DFT results

- full-Heusler Co2VGa: DFT (r2SCAN) modulus of elasticity in shear 108 GPa, tensile modulus 276 GPa
- Ti2SeS2 (space group Cmc21): r²SCAN+rVV10 enthalpy of formation -1.58 eV atom⁻¹